First-principles data

At the r²SCAN level, orthorhombic Sc$_{2}$Pt$_{3}$Si$_{2}$ (#55) (remark: metallic, and in good metals electrons carry most of the heat) shows a ratio of bulk to shear moduli (K/G) of 1.82, a longitudinal speed of sound of 5.35 km s⁻¹, a transverse wave speed c$_{T}$ of 3.01 km s⁻¹, a mean acoustic wave velocity of 3.35 km s⁻¹, a T$_{Debye}$ of 396 K and a κ$_{L}$,min of 1.0 W m-1 K-1. At the r²SCAN level, orthorhombic BaMgAuAl$_{2}$ (#44) (remark: metallic, and in good metals electrons carry most of the heat) shows a ratio of bulk to shear moduli (K/G) of 1.87, a longitudinal speed of sound of 4.13 km s⁻¹, a transverse wave speed c$_{T}$ of 2.31 km s⁻¹, a mean acoustic wave velocity of 2.57 km s⁻¹, a T$_{Debye}$ of 264 K and a κ$_{L}$,min of 0.58 W m-1 K-1. At the r²SCAN level, Nb6C5 (P3112) (remark: metallic, and in good metals electrons carry most of the heat) shows a ratio of bulk to shear moduli (K/G) of 1.47, a longitudinal speed of sound of 7.90 km s⁻¹, a transverse wave speed c$_{T}$ of 4.72 km s⁻¹, a mean acoustic wave velocity of 5.23 km s⁻¹, a T$_{Debye}$ of 675 K and a κ$_{L}$,min of 1.8 W m-1 K-1. According to r²SCAN, tetragonal TiPd$_{6}$Pt (#123) (remark: metallic, and in good metals electrons carry most of the heat) has a ratio of bulk to shear moduli (K/G) of 3.10, a longitudinal speed of sound of 4.84 km s⁻¹, a transverse wave speed c$_{T}$ of 2.30 km s⁻¹, a mean acoustic wave velocity of 2.58 km s⁻¹, a T$_{Debye}$ of 313 K and a κ$_{L}$,min of 0.87 W m-1 K-1. At the r²SCAN level, TmRh3B (Pm-3m) (remark: metallic, and in good metals electrons carry most of the heat) shows a ratio of bulk to shear moduli (K/G) of 2.06, a longitudinal speed of sound of 5.40 km s⁻¹, a transverse wave speed c$_{T}$ of 2.93 km s⁻¹, a mean acoustic wave velocity of 3.27 km s⁻¹, a T$_{Debye}$ of 402 K and a κ$_{L}$,min of 1.1 W m-1 K-1. At the r²SCAN level, orthorhombic Ba$_{4}$MgSi$_{2}$N$_{6}$ (#70) shows a ratio of bulk to shear moduli (K/G) of 2.59, a longitudinal speed of sound of 4.86 km s⁻¹, a transverse wave speed c$_{T}$ of 2.45 km s⁻¹, a mean acoustic wave velocity of 2.75 km s⁻¹, a T$_{Debye}$ of 315 K and a κ$_{L}$,min of 0.80 W m-1 K-1. According to r²SCAN, BaMg13 (Fm-3c) (remark: metallic, and in good metals electrons carry most of the heat) has a ratio of bulk to shear moduli (K/G) of 1.32, a longitudinal speed of sound of 5.72 km s⁻¹, a transverse wave speed c$_{T}$ of 3.51 km s⁻¹, a mean acoustic wave velocity of 3.88 km s⁻¹, a T$_{Debye}$ of 390 K and a κ$_{L}$,min of 0.81 W m-1 K-1. According to r²SCAN, orthorhombic Ru$_{5}$AuAl$_{6}$ (#71) (remark: metallic, and in good metals electrons carry most of the heat) has a ratio of bulk to shear moduli (K/G) of 1.74, a longitudinal speed of sound of 6.47 km s⁻¹, a transverse wave speed c$_{T}$ of 3.69 km s⁻¹, a mean acoustic wave velocity of 4.10 km s⁻¹, a T$_{Debye}$ of 512 K and a κ$_{L}$,min of 1.4 W m-1 K-1. At the r²SCAN level, orthorhombic PrGaO$_{3}$ (#62) shows a ratio of bulk to shear moduli (K/G) of 2.04, a longitudinal speed of sound of 6.41 km s⁻¹, a transverse wave speed c$_{T}$ of 3.50 km s⁻¹, a mean acoustic wave velocity of 3.90 km s⁻¹, a T$_{Debye}$ of 511 K and a κ$_{L}$,min of 1.4 W m-1 K-1. At the r2SCAN+rVV10 level, cubic Pt$_{4}$InBi$_{12}$ (#204) (remark: metallic, and in good metals electrons carry most of the heat) shows a ratio of bulk to shear moduli (K/G) of 3.52, a longitudinal speed of sound of 3.02 km s⁻¹, a transverse wave speed c$_{T}$ of 1.37 km s⁻¹, a mean acoustic wave velocity of 1.55 km s⁻¹, a T$_{Debye}$ of 151 K and a κ$_{L}$,min of 0.34 W m-1 K-1. According to r²SCAN, rhombohedral Y$_{8}$Ge$_{3}$PS$_{4}$ (#166) (remark: metallic, and in good metals electrons carry most of the heat) has a ratio of bulk to shear moduli (K/G) of 1.45, a longitudinal speed of sound of 5.60 km s⁻¹, a transverse wave speed c$_{T}$ of 3.36 km s⁻¹, a mean acoustic wave velocity of 3.72 km s⁻¹, a T$_{Debye}$ of 388 K and a κ$_{L}$,min of 0.84 W m-1 K-1. According to r²SCAN, orthorhombic Sc$_{2}$GaP (#63) (remark: metallic, and in good metals electrons carry most of the heat) has a ratio of bulk to shear moduli (K/G) of 1.71, a longitudinal speed of sound of 6.22 km s⁻¹, a transverse wave speed c$_{T}$ of 3.57 km s⁻¹, a mean acoustic wave velocity of 3.96 km s⁻¹, a T$_{Debye}$ of 438 K and a κ$_{L}$,min of 1.0 W m-1 K-1. At the r²SCAN level, orthorhombic Mg$_{3}$Ir$_{2}$Cu (#65) (remark: metallic, and in good metals electrons carry most of the heat) shows a ratio of bulk to shear moduli (K/G) of 1.95, a longitudinal speed of sound of 4.70 km s⁻¹, a transverse wave speed c$_{T}$ of 2.59 km s⁻¹, a mean acoustic wave velocity of 2.89 km s⁻¹, a T$_{Debye}$ of 350 K and a κ$_{L}$,min of 0.91 W m-1 K-1. At the r²SCAN level, hexagonal Zr$_{3}$AuAl$_{3}$Ge$_{2}$ (#189) (remark: metallic, and in good metals electrons carry most of the heat) shows a ratio of bulk to shear moduli (K/G) of 2.96, a longitudinal speed of sound of 5.12 km s⁻¹, a transverse wave speed c$_{T}$ of 2.47 km s⁻¹, a mean acoustic wave velocity of 2.78 km s⁻¹, a T$_{Debye}$ of 316 K and a κ$_{L}$,min of 0.82 W m-1 K-1. According to r²SCAN, rhombohedral ZrTa$_{2}$Mn$_{9}$ (#166) (remark: metallic, and in good metals electrons carry most of the heat) has a ratio of bulk to shear moduli (K/G) of 1.03, a longitudinal speed of sound of 4.78 km s⁻¹, a transverse wave speed c$_{T}$ of 3.11 km s⁻¹, a mean acoustic wave velocity of 3.41 km s⁻¹, a T$_{Debye}$ of 415 K and a κ$_{L}$,min of 1.0 W m-1 K-1. According to r²SCAN, orthorhombic ZrSe (#62) (remark: metallic, and in good metals electrons carry most of the heat) has a ratio of bulk to shear moduli (K/G) of 1.80, a longitudinal speed of sound of 5.33 km s⁻¹, a transverse wave speed c$_{T}$ of 3.01 km s⁻¹, a mean acoustic wave velocity of 3.35 km s⁻¹, a T$_{Debye}$ of 364 K and a κ$_{L}$,min of 0.84 W m-1 K-1.